Simulation summary

[optB88-vdW//r2SCAN+rVV10] a-Si3N4 with 4.3 NH2/nm² and 4.3 NH/nm², reaction N-H* + MoO2Cl2 → N-MoO2Cl* + HCl at a full inhibitor layer of butyltrihydroxysilane (bound by Si(nBu)(OH)3 + NH2* → SiC4H11O3* + NH3; 3.4 per nm²), less one molecule per cell,, 1.16 nm² of surface per supercell (remark: not checked against measurements; an unconfirmed saddle; its edge-sharing tetrahedra may be unusually reactive; one patch of a glass that a learned potential made; the reference layer relaxed to a lower form; the slab has a lower form): ΔETS (vs. separated reactants) = -1.02 eV, ΔE‡ (from the adsorbed state) = 0.33 eV
[PBE0-D3(BJ) on r2SCAN+rVV10 geometries] amorphous Al2O3, reaction Al-O + NH3 → Al-NH2 + H-O of one molecule with one Al-O bond, mean over 3 typical bonds (remark: barely checked against measurements; a learned potential made the glass; probably about 0.2 eV too low, to judge by coupled cluster on molecules; the search is unsure in glasses with a metal; at some sites the attacked bond doesn't fully break; at some sites a higher saddle may lie on the way): barrier height ΔE‡ relative to the infinitely separated molecule and glass = 2.26 eV
[ωB97M-V//r2SCAN+rVV10] amorphous SiO2 with 4.1 OH/nm², reaction O-[C3H9Si]* + Ru(EtCp)2 → O-Ru(EtCp)* + [C3H9Si]EtCp (Ru(EtCp)2 = bis(ethylcyclopentadienyl)ruthenium) at a full inhibitor layer of (diethylamino)trimethylsilane (bound by SiMe3(NEt2) + H* → SiC3H9* + C4H11N; 2.8 per nm²), less one molecule per cell,, 1.45 nm² of surface per supercell (remark: not checked against measurements; a higher saddle may lie on the way; from a constrained structure, not a true saddle; one patch of a glass that a learned potential made; the slab has a lower form): ΔETS (vs. separated reactants) = 3.01 eV, ΔE‡ (from the adsorbed state) = 3.94 eV
[rev-vdW-DF2//r2SCAN+rVV10] clean (0001) surface of ruthenium, reaction TiCl4 → TiCl3* + Cl* at a full inhibitor layer of (dimethylamino)trimethylsilane (bound by SiMe3(NMe2) → SiC5H14N* + ½ H2; 1.9 per nm²), less one molecule per cell,, 1.57 nm² of surface per supercell (remark: not checked against measurements; an unconfirmed saddle): ΔETS (vs. separated reactants) = -2.55 eV, ΔE‡ (from the adsorbed state) = 0.57 eV, ETS(inhibited) − ETS(uninhibited), each at its best site = 0.21 eV